* CoPt<sub>5</sub>(10-10) surface in P-62m, hexagonal, t<sub>film</sub> = 16.4 Å: hybrid DFT (HSE06) work function 5.1 eV
* RbLiZnO2 in I-4m2: SevenNet-l3i5 (machine-learned potential) volume 15 Å³/atom
* CsGaCl3 in P-1: DFT (PBEsol) electron effective mass 0.93 m_e
* HfNb<sub>2</sub>VO<sub>8</sub> in Cmmm, orthorhombic, N atom occupying an O lattice site (next to 1 Hf and 2 Nb), 1 out of 16: DFT (r2SCAN) lattice constant a 6.660 Å, lattice constant b 6.786 Å, lattice constant c 6.212 Å, mean distance from the doped site to its 3 nearest neighbours 1.999 Å, change in volume per atom 0.757 %
* Ba<sub>2</sub>LaFeO<sub>6</sub> in Fm-3m, cubic: evGW@r²SCAN calculated widest gap near the Fermi level 2.472 eV, calculated gap between filled and empty levels 2.472 eV
* Sr<sub>2</sub>Ni<sub>4</sub>Ga<sub>3</sub>Sn in C222, orthorhombic, Fe atom occupying a Ni lattice site (site 2 of 3), 1 out of 12: DFT (PBEsol) density of states within about 0.4 eV of the Fermi level 0.640 states/eV per atom, spin polarisation near the Fermi level -7.32 %, largest spin moment on one atom 1.781 μB
* Cu<sub>2</sub>CdSiS<sub>3</sub>Se(010) surface in Cm, monoclinic, t<sub>film</sub> = 3.9 Å: DFT (r2SCAN) calculated smallest direct gap 2.241 eV
* MgSc<sub>2</sub>B<sub>6</sub>(10-10) surface in P6/mmm, hexagonal, t<sub>film</sub> = 9.3 Å: HSEsol density of states within about 0.2 eV of the Fermi level 0.189 states/eV per atom